Relaxed structures from a DFT study of Mo((CH3)3CN)2(N(CH3)2)2 adsorbed on Mo(321) precovered with 1.8 (CH3)3CN per nm²

They can include metastable forms and reference structures, such as a clean host or a free molecule. Learned potentials proposed many of the starting structures, and made any amorphous part.

A slab (C24H57Mo100N7), relaxed in rev-vdW-DF2 with the first 45 atoms held:
188
Lattice="13.6343 0 0 -5.9991 12.2436 0 0 0 27.5" pbc="T T F"
Mo 0 0 6
Mo 2.363 1.36 6
Mo 4.727 2.721 6
Mo 7.09 4.081 6
Mo 9.453 5.442 6
Mo -1.818 6.802 6
Mo 0.545 8.162 6
Mo 2.909 9.523 6
Mo 5.272 10.883 6
Mo 9.271 0.291 6.841
Mo 11.635 1.652 6.841
Mo 0.364 3.012 6.841
Mo 2.727 4.373 6.841
Mo 5.09 5.733 6.841
Mo 7.453 7.093 6.841
Mo -3.818 8.454 6.841
Mo -1.454 9.814 6.841
Mo 0.909 11.175 6.841
Mo 4.908 0.583 7.683
Mo 7.272 1.943 7.683
Mo 9.635 3.304 7.683
Mo -1.636 4.664 7.683
Mo 0.727 6.025 7.683
Mo 3.09 7.385 7.683
Mo 5.454 8.745 7.683
Mo 7.817 10.106 7.683
Mo -3.454 11.466 7.683
Mo 0.545 0.875 8.525
Mo 2.909 2.235 8.525
Mo 5.272 3.595 8.525
Mo 7.635 4.956 8.525
Mo 9.998 6.316 8.525
Mo -1.272 7.677 8.525
Mo 1.091 9.037 8.525
Mo 3.454 10.397 8.525
Mo 5.817 11.758 8.525
Mo 9.817 1.166 9.366
Mo 12.18 2.526 9.366
Mo 0.909 3.887 9.366
Mo 3.272 5.247 9.366
Mo 5.636 6.608 9.366
Mo 7.999 7.968 9.366
Mo -3.272 9.328 9.366
Mo -0.909 10.689 9.366
Mo 1.454 12.049 9.366
Mo 3.106 0.116 10.226
Mo 5.468 1.457 10.217
Mo 7.819 2.829 10.216
Mo 10.188 4.194 10.2
Mo -1.083 5.559 10.225
Mo 1.279 6.913 10.22
Mo 3.646 8.277 10.219
Mo 6.003 9.65 10.21
Mo -5.252 11.003 10.212
Mo 5.843 4.49 11.034
Mo 1.666 9.947 11.044
Mo 12.377 0.429 11.069
Mo 1.127 1.772 11.059
Mo 3.48 3.115 11.072
Mo 8.196 5.847 11.077
Mo -3.044 7.229 11.055
Mo -0.712 8.57 11.071
Mo 3.98 11.304 11.084
Mo 8.009 0.692 11.943
Mo 10.351 2.092 11.908
Mo -0.916 3.406 11.907
Mo 1.462 4.755 11.906
Mo 3.837 6.116 11.868
Mo 6.184 7.493 11.886
Mo 8.576 8.851 11.873
Mo -2.694 10.232 11.925
Mo -0.304 11.571 11.879
Mo 8.362 3.765 12.743
Mo 1.836 7.794 12.712
Mo 4.202 9.127 12.733
Mo 6.56 10.556 12.673
Mo 3.7 0.996 12.793
Mo 6.017 2.346 12.765
Mo 10.724 5.123 12.767
Mo -0.535 6.437 12.792
Mo -4.696 11.891 12.773
Mo 4.051 3.969 13.45
Mo 12.901 1.304 13.459
Mo 8.769 6.722 13.46
Mo -0.113 9.441 13.468
Mo 1.633 2.626 13.585
Mo 6.342 5.353 13.581
Mo -2.53 8.097 13.599
Mo 4.592 12.152 13.603
Mo 2.233 10.695 13.759
Mo 2.023 5.5 14.217
Mo 6.768 8.314 14.197
Mo -4.649 9.669 14.216
Mo -2.079 11.016 14.244
Mo 8.477 1.582 14.301
Mo 10.851 2.999 14.273
Mo -0.522 4.24 14.262
Mo 4.27 6.895 14.26
Mo 6.195 0.189 14.4
N 6.087 6.677 15.325
N -2.953 9.445 15.339
N 1.178 3.957 15.36
H 2.629 7.546 15.497
H 4.924 9.477 15.647
N 5.341 11.526 15.622
H 7.396 12.045 15.601
H 6.711 9.916 15.661
N 2.618 10.293 15.669
H 12.249 1.171 15.87
H 0.563 8.525 15.886
H 8.017 4.893 15.979
C 5.662 10.188 16.036
Mo 3.223 12.155 15.999
C 12.44 0.106 16.095
N 7.296 0.769 16.059
H 5.067 2.346 16.065
H 9.578 3.112 16.24
H 8.62 6.537 16.22
H 4.167 8.007 16.44
H 4.627 0.671 16.455
H 11.366 2.821 16.516
H 5.519 4.365 16.542
C 3.072 7.944 16.461
H 1.819 1.642 16.562
C 7.948 5.768 16.644
H -1.273 7.792 16.639
C 6.507 6.292 16.701
H -2.874 7.049 16.693
C 2.4 9.296 16.726
C 1.232 3.72 16.827
H 8.717 8.411 16.816
C 0.904 9.019 16.817
C -2.919 9.217 16.807
C 5.117 1.581 16.857
H 0.09 1.882 16.906
H 3.387 3.703 16.871
H 0.36 9.959 16.927
C 10.329 2.681 16.954
H 7.344 3.298 16.981
H -1.275 10.634 16.968
C 1.095 2.232 17.149
H -0.885 4.254 17.063
C -2.261 7.865 17.107
H 5.738 10.111 17.139
H 12.601 0.01 17.189
C 5.544 5.233 17.213
H 2.652 5.292 17.176
H 4.543 5.671 17.24
H -4.851 10.166 17.162
C 6.57 1.296 17.252
N 10.029 1.312 17.254
H 0.245 5.606 17.314
H 2.8 7.243 17.264
H 6.897 8.367 17.32
C -4.353 9.194 17.334
C 2.559 4.217 17.371
H -2.851 11.292 17.441
C 0.098 4.527 17.485
C -2.211 10.395 17.485
H 8.328 5.494 17.644
H 4.52 1.917 17.721
C 6.424 7.46 17.702
H 0.67 8.359 17.669
C 7.218 2.569 17.786
H 10.32 3.349 17.841
H 5.381 7.692 17.959
C 2.908 9.797 18.092
H 4 9.909 18.1
H 0.227 11.538 18.102
H 1.277 2.049 18.221
H 8.196 2.344 18.222
H 5.804 4.909 18.231
H -2.156 7.707 18.194
C 6.583 0.284 18.407
H -4.381 8.985 18.416
H 2.444 10.755 18.356
H 2.641 4.053 18.459
H -1.988 10.183 18.544
C 10.498 0.937 18.576
H 6.585 3.009 18.57
H 0.063 4.345 18.572
H 6.935 7.18 18.637
H 11.568 1.185 18.729
H 4.384 12.099 18.745
H 7.598 0.189 18.818
H 2.64 9.076 18.881
H 5.933 0.644 19.222
H 9.93 1.462 19.374

A slab (C24H57Mo100N7), relaxed in rev-vdW-DF2 with the first 45 atoms held:
188
Lattice="13.6343 0 0 -5.9991 12.2436 0 0 0 27.5" pbc="T T F"
Mo 0 0 6
Mo 2.363 1.36 6
Mo 4.727 2.721 6
Mo 7.09 4.081 6
Mo 9.453 5.442 6
Mo -1.818 6.802 6
Mo 0.545 8.162 6
Mo 2.909 9.523 6
Mo 5.272 10.883 6
Mo 9.271 0.291 6.841
Mo 11.635 1.652 6.841
Mo 0.364 3.012 6.841
Mo 2.727 4.373 6.841
Mo 5.09 5.733 6.841
Mo 7.453 7.093 6.841
Mo -3.818 8.454 6.841
Mo -1.454 9.814 6.841
Mo 0.909 11.175 6.841
Mo 4.908 0.583 7.683
Mo 7.272 1.943 7.683
Mo 9.635 3.304 7.683
Mo -1.636 4.664 7.683
Mo 0.727 6.025 7.683
Mo 3.09 7.385 7.683
Mo 5.454 8.745 7.683
Mo 7.817 10.106 7.683
Mo -3.454 11.466 7.683
Mo 0.545 0.875 8.525
Mo 2.909 2.235 8.525
Mo 5.272 3.595 8.525
Mo 7.635 4.956 8.525
Mo 9.998 6.316 8.525
Mo -1.272 7.677 8.525
Mo 1.091 9.037 8.525
Mo 3.454 10.397 8.525
Mo 5.817 11.758 8.525
Mo 9.817 1.166 9.366
Mo 12.18 2.526 9.366
Mo 0.909 3.887 9.366
Mo 3.272 5.247 9.366
Mo 5.636 6.608 9.366
Mo 7.999 7.968 9.366
Mo -3.272 9.328 9.366
Mo -0.909 10.689 9.366
Mo 1.454 12.049 9.366
Mo 3.103 0.112 10.23
Mo 5.46 1.456 10.221
Mo 7.815 2.829 10.214
Mo 10.185 4.2 10.199
Mo -1.083 5.562 10.222
Mo 1.282 6.917 10.221
Mo 3.645 8.275 10.221
Mo 5.994 9.651 10.21
Mo -5.259 11.002 10.21
Mo 5.842 4.49 11.032
Mo 12.374 0.422 11.07
Mo 1.126 1.775 11.058
Mo 3.48 3.119 11.067
Mo 8.192 5.842 11.074
Mo -3.052 7.236 11.066
Mo -0.703 8.585 11.054
Mo 1.664 9.946 11.052
Mo 3.986 11.3 11.085
Mo 8.547 8.855 11.84
Mo 7.997 0.69 11.933
Mo 10.347 2.084 11.9
Mo -0.919 3.398 11.905
Mo 1.461 4.759 11.905
Mo 3.844 6.122 11.873
Mo 6.188 7.494 11.895
Mo -2.715 10.241 11.923
Mo -0.322 11.562 11.903
Mo 8.36 3.765 12.739
Mo 1.832 7.795 12.709
Mo 4.198 9.12 12.74
Mo 6.59 10.526 12.697
Mo 3.684 0.989 12.802
Mo 6.012 2.346 12.762
Mo 10.721 5.098 12.763
Mo -0.52 6.408 12.77
Mo -4.702 11.868 12.756
Mo 4.05 3.975 13.447
Mo -2.537 8.083 13.448
Mo 12.897 1.298 13.453
Mo 8.771 6.757 13.462
Mo -0.184 9.436 13.489
Mo 1.632 2.624 13.567
Mo 6.348 5.375 13.58
Mo 4.57 12.134 13.591
Mo 2.2 10.698 13.744
Mo 2.035 5.519 14.21
Mo 6.841 8.36 14.219
Mo 8.478 1.577 14.282
Mo 10.846 2.994 14.275
Mo -0.519 4.229 14.26
Mo 4.291 6.911 14.269
Mo -4.543 9.713 14.33
Mo 6.161 0.205 14.408
Mo -2.154 11.059 14.36
N 1.197 3.965 15.337
N 6.113 6.689 15.312
H 2.592 7.57 15.475
N 5.303 11.505 15.597
H 7.376 11.948 15.619
H 12.272 1.136 15.737
H 4.841 9.463 15.661
H 6.638 9.873 15.716
N 2.517 10.291 15.668
H 0.419 8.466 15.799
N -3.39 10.421 15.812
H 8.03 4.874 15.881
C 12.417 0.079 16.046
N 7.321 0.822 16.035
H 5.175 2.504 16.016
C 5.582 10.17 16.049
Mo 3.195 12.132 15.98
H 8.709 6.502 16.082
H 9.637 3.098 16.22
H 4.681 0.823 16.329
H 1.919 1.638 16.479
H 11.422 2.741 16.464
C 8.027 5.755 16.541
C 2.912 7.949 16.493
H 4.004 8.015 16.597
H 3.466 3.718 16.727
C 6.624 6.36 16.674
C 0.703 9.036 16.709
C 2.214 9.299 16.711
H 0.15 9.984 16.704
C 5.177 1.71 16.782
C 1.313 3.707 16.796
H 5.463 4.526 16.751
H 0.192 1.852 16.851
C 10.387 2.636 16.922
H 7.37 3.387 16.902
H 12.529 0.075 17.147
C 1.198 2.21 17.089
H -0.798 4.183 17.146
H 2.747 5.288 17.12
H -3.912 8.086 17.061
H 7.417 8.338 17.093
H -2.169 8.416 17.108
N 10.034 1.286 17.231
C 6.61 1.392 17.21
H 2.551 7.23 17.243
H 5.631 10.119 17.156
C 2.662 4.207 17.288
H 0.305 5.566 17.34
C -3.41 10.199 17.27
C 5.637 5.422 17.357
H 8.041 10.111 17.363
C 0.197 4.484 17.516
H 8.451 5.477 17.521
H 4.681 5.943 17.486
C -3.141 8.707 17.537
H -1.364 10.845 17.485
H 4.553 2.023 17.633
C 6.749 7.603 17.56
H 0.393 8.437 17.583
C 7.266 2.669 17.719
H 5.771 8.067 17.749
H -4.902 11.704 17.735
H 10.42 3.307 17.806
C -4.762 10.621 17.861
H -2.56 12.106 17.866
C -2.334 11.035 17.956
H 8.251 2.456 18.143
C 2.668 9.793 18.099
H 3.762 9.892 18.138
H 0.296 11.646 18.082
H 1.398 2.007 18.155
C 6.611 0.404 18.385
H 2.803 4.009 18.364
H 5.997 5.124 18.353
H 2.21 10.755 18.353
H 6.642 3.116 18.507
H 7.182 7.327 18.535
C 10.458 0.898 18.564
H 0.227 4.298 18.602
H -3.132 8.497 18.619
H 11.537 1.086 18.738
H 4.279 12.07 18.738
H 7.619 0.345 18.822
H 2.371 9.069 18.875
H -4.802 10.385 18.937
H -2.259 10.784 19.026
H 5.929 0.756 19.176
H 9.905 1.459 19.349

A slab (C24H57Mo100N7), relaxed in rev-vdW-DF2 with the first 45 atoms held:
188
Lattice="13.6343 0 0 -5.9991 12.2436 0 0 0 27.5" pbc="T T F"
Mo 0 0 6
Mo 2.363 1.36 6
Mo 4.727 2.721 6
Mo 7.09 4.081 6
Mo 9.453 5.442 6
Mo -1.818 6.802 6
Mo 0.545 8.162 6
Mo 2.909 9.523 6
Mo 5.272 10.883 6
Mo 9.271 0.291 6.841
Mo 11.635 1.652 6.841
Mo 0.364 3.012 6.841
Mo 2.727 4.373 6.841
Mo 5.09 5.733 6.841
Mo 7.453 7.093 6.841
Mo -3.818 8.454 6.841
Mo -1.454 9.814 6.841
Mo 0.909 11.175 6.841
Mo 4.908 0.583 7.683
Mo 7.272 1.943 7.683
Mo 9.635 3.304 7.683
Mo -1.636 4.664 7.683
Mo 0.727 6.025 7.683
Mo 3.09 7.385 7.683
Mo 5.454 8.745 7.683
Mo 7.817 10.106 7.683
Mo -3.454 11.466 7.683
Mo 0.545 0.875 8.525
Mo 2.909 2.235 8.525
Mo 5.272 3.595 8.525
Mo 7.635 4.956 8.525
Mo 9.998 6.316 8.525
Mo -1.272 7.677 8.525
Mo 1.091 9.037 8.525
Mo 3.454 10.397 8.525
Mo 5.817 11.758 8.525
Mo 9.817 1.166 9.366
Mo 12.18 2.526 9.366
Mo 0.909 3.887 9.366
Mo 3.272 5.247 9.366
Mo 5.636 6.608 9.366
Mo 7.999 7.968 9.366
Mo -3.272 9.328 9.366
Mo -0.909 10.689 9.366
Mo 1.454 12.049 9.366
Mo 3.106 0.108 10.209
Mo 5.456 1.474 10.222
Mo 7.827 2.827 10.217
Mo 10.188 4.193 10.229
Mo -1.088 5.553 10.218
Mo 1.283 6.911 10.204
Mo 3.643 8.286 10.211
Mo 6.015 9.632 10.218
Mo -5.257 11.004 10.221
Mo 12.392 0.4 11.038
Mo 8.227 5.856 11.049
Mo -0.704 8.582 11.047
Mo 1.12 1.761 11.078
Mo 3.493 3.139 11.064
Mo 5.834 4.496 11.08
Mo -3.079 7.202 11.072
Mo 1.63 9.946 11.054
Mo 4.016 11.3 11.068
Mo 7.975 0.718 11.932
Mo 10.357 2.04 11.919
Mo -0.908 3.395 11.899
Mo 1.466 4.751 11.876
Mo 3.826 6.136 11.911
Mo 6.22 7.5 11.881
Mo 8.573 8.861 11.916
Mo -2.675 10.217 11.862
Mo -0.358 11.605 11.929
Mo -0.542 6.459 12.705
Mo 1.837 7.784 12.707
Mo 4.186 9.162 12.737
Mo 3.669 0.985 12.776
Mo 6.032 2.437 12.776
Mo 8.39 3.744 12.772
Mo 10.742 5.055 12.821
Mo 6.575 10.516 12.766
Mo -4.674 11.874 12.76
Mo 6.413 5.372 13.446
Mo 4.537 12.11 13.443
Mo 12.887 1.215 13.52
Mo 1.698 2.614 13.475
Mo -2.493 8.071 13.452
Mo 2.102 10.761 13.546
Mo 8.746 6.702 13.599
Mo -0.138 9.392 13.639
Mo 3.966 4.007 13.653
Mo -0.364 4.198 14.193
Mo 1.834 5.59 14.242
Mo 4.419 6.914 14.217
Mo 6.641 8.315 14.23
Mo -4.452 9.621 14.223
Mo 10.788 2.793 14.289
Mo -2.164 11.034 14.336
Mo 6.035 0.435 14.414
Mo 8.522 1.41 14.364
N -1.008 2.477 15.243
N 8.388 8.012 15.338
N 3.521 5.422 15.401
H 2.144 7.999 15.647
H 1.44 1.485 15.687
H 0.751 6.789 15.72
N 0.213 8.827 15.806
Mo 1.076 10.879 15.911
N -0.971 11.493 15.942
H -1.368 7.448 16.012
H 4.306 11.172 15.975
H -3.663 11.879 15.994
N 7.619 0.659 16.078
C 1.17 7.779 16.098
H 4.442 9.427 16.104
H 1.384 3.216 16.18
H 8.502 3.279 16.242
H 7.26 12.199 16.167
H -1.802 9.15 16.327
H 3.695 1.583 16.405
H 6.832 6.195 16.389
C 1.078 2.196 16.463
H 8.46 5.515 16.493
C -1.018 8.402 16.46
H 10.086 1.433 16.611
C -0.443 2.098 16.56
H 5.777 4.675 16.572
H 6.8 3.097 16.665
H 4.56 3.412 16.749
H 5.109 7.129 16.691
C 4.091 10.328 16.658
H -3.23 6.898 16.831
C 8.376 7.652 16.784
C 12.853 0.645 16.929
C 3.784 5.399 16.872
C 7.779 6.258 16.937
H -3.365 10.373 16.94
C -3.242 11.464 16.94
H 11.776 0.476 16.989
C 7.812 2.921 17.034
N 2.681 10.259 16.954
C 4.881 4.387 17.126
H 6.51 8.752 17.11
C -1.775 11.877 17.144
C 4.257 1.155 17.247
H 5.284 1.518 17.158
H 3.461 7.528 17.212
H 1.281 7.636 17.19
C 8.027 1.438 17.307
C 4.261 6.789 17.312
H 1.567 1.931 17.412
H -0.613 4.109 17.372
H 1.633 5.489 17.354
C 9.77 7.589 17.405
H -3.387 8.573 17.441
H 7.977 9.702 17.423
C 9.524 1.214 17.54
H -0.861 8.217 17.546
C 7.53 8.701 17.525
C -0.949 3.088 17.621
H 4.707 10.441 17.573
H 11.588 3.096 17.659
H 2.408 3.936 17.731
C 2.557 5.019 17.718
H -3.879 11.866 17.745
H 9.736 0.183 17.841
H 13.298 0.387 17.905
H 7.989 3.526 17.938
H 7.606 6.001 17.995
H 3.827 1.52 18.196
H 5.132 4.301 18.197
H 9.885 1.891 18.331
C 2.405 9.793 18.305
H 4.605 6.779 18.36
H 9.699 7.216 18.439
H -1.495 10.116 18.403
C -1.282 11.192 18.425
H 2.894 8.829 18.534
H 1.321 9.662 18.464
C 7.359 1.057 18.637
H -0.564 2.828 18.62
H 7.449 8.459 18.598
H -0.206 11.327 18.57
H 6.294 1.295 18.687
H 2.715 5.343 18.76
H 1.502 12.235 18.857
H 2.769 10.518 19.063
H -1.796 11.62 19.302
H 7.856 1.622 19.442

A slab (C24H57Mo100N7), relaxed in rev-vdW-DF2 with the first 45 atoms held:
188
Lattice="13.6343 0 0 -5.9991 12.2436 0 0 0 35" pbc="T T F"
Mo 0 0 6
Mo 2.363 1.36 6
Mo 4.727 2.721 6
Mo 7.09 4.081 6
Mo 9.453 5.442 6
Mo -1.818 6.802 6
Mo 0.545 8.162 6
Mo 2.909 9.523 6
Mo 5.272 10.883 6
Mo 9.271 0.291 6.841
Mo 11.635 1.652 6.841
Mo 0.364 3.012 6.841
Mo 2.727 4.373 6.841
Mo 5.09 5.733 6.841
Mo 7.453 7.093 6.841
Mo -3.818 8.454 6.841
Mo -1.454 9.814 6.841
Mo 0.909 11.175 6.841
Mo 4.908 0.583 7.683
Mo 7.272 1.943 7.683
Mo 9.635 3.304 7.683
Mo -1.636 4.664 7.683
Mo 0.727 6.025 7.683
Mo 3.09 7.385 7.683
Mo 5.454 8.745 7.683
Mo 7.817 10.106 7.683
Mo -3.454 11.466 7.683
Mo 0.545 0.875 8.525
Mo 2.909 2.235 8.525
Mo 5.272 3.595 8.525
Mo 7.635 4.956 8.525
Mo 9.998 6.316 8.525
Mo -1.272 7.677 8.525
Mo 1.091 9.037 8.525
Mo 3.454 10.397 8.525
Mo 5.817 11.758 8.525
Mo 9.817 1.166 9.366
Mo 12.18 2.526 9.366
Mo 0.909 3.887 9.366
Mo 3.272 5.247 9.366
Mo 5.636 6.608 9.366
Mo 7.999 7.968 9.366
Mo -3.272 9.328 9.366
Mo -0.909 10.689 9.366
Mo 1.454 12.049 9.366
Mo 3.106 0.118 10.224
Mo 5.464 1.471 10.219
Mo 7.835 2.835 10.222
Mo 10.192 4.196 10.22
Mo -1.071 5.551 10.225
Mo 1.283 6.917 10.224
Mo 3.645 8.271 10.213
Mo 6.007 9.642 10.215
Mo -5.263 10.995 10.211
Mo 4.035 11.292 11.045
Mo 12.382 0.414 11.075
Mo 1.135 1.781 11.053
Mo 3.474 3.134 11.074
Mo 5.855 4.499 11.064
Mo 8.204 5.86 11.066
Mo -3.051 7.216 11.076
Mo -0.694 8.567 11.061
Mo 1.657 9.926 11.079
Mo 8.018 0.687 11.905
Mo 10.377 2.058 11.916
Mo -0.88 3.419 11.907
Mo 1.482 4.784 11.93
Mo 3.86 6.16 11.899
Mo 6.212 7.519 11.904
Mo 8.565 8.875 11.896
Mo -2.711 10.21 11.902
Mo -0.349 11.569 11.919
Mo -4.719 11.915 12.746
Mo 3.661 0.991 12.799
Mo 6.024 2.371 12.764
Mo 8.396 3.693 12.8
Mo 10.739 5.11 12.765
Mo -0.51 6.438 12.801
Mo 1.833 7.821 12.783
Mo 4.202 9.166 12.761
Mo 6.547 10.527 12.774
Mo 12.967 1.263 13.465
Mo 4.072 3.974 13.468
Mo 6.369 5.323 13.491
Mo 8.691 6.678 13.492
Mo -2.581 8.049 13.478
Mo 2.229 10.774 13.459
Mo 1.648 2.624 13.591
Mo -0.214 9.407 13.573
Mo 4.535 12.132 13.566
Mo 6.209 0.084 14.245
Mo 10.945 2.847 14.225
Mo 2.086 5.571 14.234
Mo 4.36 6.968 14.213
Mo 6.736 8.334 14.218
Mo -4.578 9.708 14.218
Mo 8.429 1.459 14.273
Mo -0.46 4.212 14.27
Mo -2.339 11.011 14.261
N 10.239 1.159 15.286
N 1.332 3.939 15.305
N -0.591 10.683 15.305
H 0.827 8.559 16.332
H 6.303 11.824 16.25
H 12.669 1.319 16.402
H 2.906 1.934 16.374
H 1.188 1.492 16.506
H 1.747 10.068 16.518
H 3.961 10.993 16.538
H -1.659 8.518 16.618
C 10.571 0.832 16.699
C 1.594 3.632 16.74
H 3.68 4.281 16.708
C -0.412 10.307 16.734
C 12.063 0.496 16.817
C 1.968 2.154 16.91
C 0.884 9.503 16.899
H -0.538 3.385 17.13
H -2.551 9.992 17.085
H 2.673 12.095 17.095
H 6.457 0.01 17.216
H 10.802 2.942 17.228
H 2.524 5.572 17.152
C -1.596 9.449 17.203
C 3.748 11.873 17.167
C 2.751 4.496 17.261
H 0.074 5.036 17.431
H 9.157 2.304 17.47
C 0.314 3.964 17.521
H -1.305 12.159 17.461
C 10.228 2.06 17.558
C -0.361 11.601 17.563
H 12.357 0.347 17.868
H 2.113 1.913 17.977
H 1.063 9.265 17.96
H 3.983 11.623 18.214
H 2.934 4.298 18.33
H -1.484 9.188 18.268
H 10.458 1.875 18.619
H 0.425 3.723 18.59
H -0.198 11.383 18.63
H 1.756 5.837 20.021
H 1.757 3.305 20.543
H 6.278 5.423 20.758
C 1.544 5.979 21.1
H 0.441 6.022 21.212
H 1.965 6.943 21.407
H 6.164 3.037 21.574
C 1.512 3.615 21.579
H 0.407 3.654 21.659
C 6.095 5.732 21.806
H 5.575 6.697 21.791
N 2.099 4.903 21.902
H 1.882 2.838 22.259
H 7.084 5.875 22.286
N 5.313 4.736 22.518
C 5.989 3.453 22.586
H 3.957 9.278 22.889
H 6.979 3.555 23.074
H 5.392 2.732 23.156
Mo 3.521 5.11 23.261
H 1.578 8.667 23.56
N 3.487 6.799 23.773
H 5.331 8.744 23.893
C 4.284 9.079 23.92
N 3.22 3.909 24.52
H 4.231 10.018 24.492
C 3.395 8 24.565
C 1.928 8.466 24.582
H 1.837 1.643 24.852
H 1.287 7.688 25.021
H 3.565 1.335 25.165
H 1.823 9.387 25.175
C 2.656 1.804 25.568
H 0.775 3.826 25.616
C 2.884 3.311 25.789
H 4.908 7.342 25.987
C 3.874 7.716 25.998
C 1.599 3.959 26.331
H 4.969 3.083 26.377
H 2.397 1.307 26.515
H 1.751 5.037 26.483
H 3.236 6.955 26.469
H 3.837 8.632 26.608
C 4.045 3.528 26.774
H 4.219 4.602 26.929
H 1.31 3.504 27.291
H 3.821 3.062 27.746
